Computed values

| Crystal | Case | Method | Remark | Energy relative to AbA Ba stacking [meV per unit cell] |
|---|---|---|---|---|
| a bilayer of boron phosphide on WSSe (Se-W-S from the bottom) midway between AbA Ba and AbA Cb stacking | sites lettered from the bottom, anions in capitals, strained to a common lattice | HSE06-D3(BJ) on r²SCAN+rVV10 geometries | not checked against measurements; sensitive to the layer spacing, which this method didn't relax | -5.52 |